Computed values

compound, system, theory, remark, stable charge with the Fermi level at the VBM of amorphous Si3N4 [e], stable charge with the Fermi level at the CBM of amorphous Si3N4 [e]
an N vacancy near the interface of SiO2 on Si3N4, "3.6 Å into the amorphous Si3N4 from interface 2, at a site bonded to 3 Si", DFT (r2SCAN), one site in one model; shallow levels aren't counted, 1, -1